DFT results

the gas-phase dissociative ionization e⁻ + SH(OiPr) → SH + OiPr⁺ (rearranged) + 2 e⁻; B2GP-PLYP-D3(BJ)//ωB97X-D3(BJ) (remark: not checked against measurements); thermochemical threshold energy at 0 K 8.14 eV
the gas-phase dissociative ionization e⁻ + AsOCl2 → AsOCl + Cl⁺ + 2 e⁻; B2GP-PLYP-D3(BJ)//ωB97X-D3(BJ) (remark: not checked against measurements); thermochemical threshold energy at 0 K 13.92 eV
AlBr₃⁺ + C₂H₄ + 2e⁻ channel in electron ionization of gas-phase AlBr₃(C₂H₄); PBE0-D3(BJ)//ωB97X-D3(BJ) (remark: not checked against measurements); thermochemical threshold energy at 0 K 10.84 eV
the gas-phase dissociative ionization e⁻ + SiMe2(SiMe3) → SiMe2⁺ + SiMe3 + 2 e⁻; r²SCAN-D4//ωB97X-D3(BJ) (remark: not checked against measurements); thermochemical threshold energy at 0 K 9.99 eV
gas-phase electron-impact dissociative ionization AlH₂(NCO) + e⁻ → H⁺ + AlH(NCO) + 2e⁻; PBE0-D3(BJ)//ωB97X-D3(BJ) (remark: not checked against measurements); thermochemical threshold energy at 0 K 17.02 eV
gas-phase ion-pair dissociation e⁻ + CH₂FCH₂F → CH₂FCHF⁺ + H⁻ + e⁻, parent molecule: 1,2-difluoroethane; ωB97M-V//ωB97X-D3(BJ) (remark: not checked against measurements); thermochemical threshold energy at 0 K 11.82 eV
gas-phase ion-pair dissociation e⁻ + SbCl₂Br → SbClBr⁺ + Cl⁻ + e⁻; PBE0-D3(BJ)//ωB97X-D3(BJ) (remark: not checked against measurements); thermochemical threshold energy at 0 K 8.01 eV
gas-phase DEA reaction MoO₂Cl + e⁻ → MoO₂⁻ + Cl; r²SCAN-D4//ωB97X-D3(BJ) (remark: not checked against measurements); thermochemical threshold energy at 0 K 2.67 eV
OH⁺ + Se + 2e⁻ fragmentation channel of gas-phase Se(OH) under electron ionization; B2GP-PLYP-D3(BJ)//ωB97X-D3(BJ) (remark: not checked against measurements); thermochemical threshold energy at 0 K 15.69 eV
the gas-phase dissociative ionization e⁻ + Ge(OH) → Ge + OH⁺ + 2 e⁻; PBE0-D3(BJ)//ωB97X-D3(BJ) (remark: not checked against measurements; an atom's spin-orbit lowering may be too small); thermochemical threshold energy at 0 K 17.10 eV
gas-phase dissociative ionization e⁻ + ZnEt2(NMe3) → ZnEt2 + NMe3⁺ + 2 e⁻; B2GP-PLYP-D3(BJ)//ωB97X-D3(BJ) (remark: not checked against measurements); thermochemical threshold energy at 0 K 8.16 eV
SiH₃ + F⁻ channel of DEA to gaseous SiH₃F; PBE0-D3(BJ)//ωB97X-D3(BJ) (remark: not checked against measurements); thermochemical threshold energy at 0 K 2.95 eV
In(PH₃) + Cl⁻ channel of DEA to gaseous InCl(PH₃); PBE0-D3(BJ)//ωB97X-D3(BJ) (remark: not checked against measurements); thermochemical threshold energy at 0 K 0.89 eV
gas-phase dissociative electron attachment e⁻ + (SiMe2OMe)2O → CH3Si(O)(CH3)OCH3⁻ + SiMe2(OMe), parent molecule: 1,3-dimethoxytetramethyldisiloxane; PBE0-D3(BJ)//ωB97X-D3(BJ) (remark: not checked against measurements); thermochemical threshold energy at 0 K 2.85 eV
gas-phase ion-pair dissociation e⁻ + RuF(CO)₄ → Ru(CO)₄⁺ + F⁻ + e⁻; r²SCAN-D4//ωB97X-D3(BJ) (remark: not checked against measurements); thermochemical threshold energy at 0 K 8.03 eV
the gas-phase dissociative electron attachment e⁻ + Ru(allyl)(CO) → Ru(allyl)⁻ + CO; r²SCAN-D4//ωB97X-D3(BJ) (remark: not checked against measurements; a ground state's spin is unsure; lacks the spin-orbit correction); thermochemical threshold energy at 0 K 2.06 eV
electron-impact ion-pair formation from gas-phase Mg(NH₂) giving Mg⁺ + NH₂⁻; B2GP-PLYP-D3(BJ)//ωB97X-D3(BJ) (remark: not checked against measurements); thermochemical threshold energy at 0 K 8.83 eV
gas-phase ion-pair formation e⁻ + InH(OtBu) → InH⁻ + OtBu⁺ (rearranged) + e⁻; B2GP-PLYP-D3(BJ)//ωB97X-D3(BJ) (remark: not checked against measurements); thermochemical threshold energy at 0 K 7.57 eV
gas-phase DEA reaction SiFClBr₂ + e⁻ → SiClBr₂⁻ + F; r²SCAN-D4//ωB97X-D3(BJ) (remark: not checked against measurements); thermochemical threshold energy at 0 K 3.45 eV
electron attachment to an isolated Mg(CF₃)₂ molecule with dissociation into neutral Mg(CF₃) and the CF₃⁻ anion; B2GP-PLYP-D3(BJ)//ωB97X-D3(BJ) (remark: not checked against measurements); thermochemical threshold energy at 0 K 1.02 eV
gas-phase electron-impact dissociative ionization e + CF₃OCH₃ → CH₃OCF₂⁺ + F + 2e, parent molecule: methyl trifluoromethyl ether; B2GP-PLYP-D3(BJ)//ωB97X-D3(BJ) (remark: this method's mean absolute error is over its lab check's limit); thermochemical threshold energy at 0 K 12.54 eV
the gas-phase ion-pair formation e⁻ + SiI(NMe2) → SiI⁺ + NMe2⁻ + e⁻; r²SCAN-D4//ωB97X-D3(BJ) (remark: not checked against measurements); thermochemical threshold energy at 0 K 10.61 eV
the gas-phase ion-pair formation e⁻ + SnH2Et → SnH2⁻ + C2H5⁺ + e⁻; B2GP-PLYP-D3(BJ)//ωB97X-D3(BJ) (remark: not checked against measurements); thermochemical threshold energy at 0 K 8.50 eV
the gas-phase dissociative ionization e⁻ + GeH2(iPr) → GeH2 + iPr⁺ + 2 e⁻; r²SCAN-D4//ωB97X-D3(BJ) (remark: not checked against measurements); thermochemical threshold energy at 0 K 9.28 eV